DFT results

Calculations on Sr5MgN2Sb2 [I4/mmm] with PET-OMat-S+D3(BJ) (machine-learned potential) yield an elastic Debye temperature of 335.1 K.
With PBEsol, we obtain for ZrAgGa2 [P4/mmm] a bulk modulus of 118 GPa.
Calculations on SrCoO6Br [P312] with TASK yield a calculated smallest direct gap of 1.588 eV.
Calculations on Ga2Si4O11 [P-1] with r2SCAN+D3(BJ) (remark: without LO-TO splitting) yield a highest zone-center phonon of 1114 cm-1.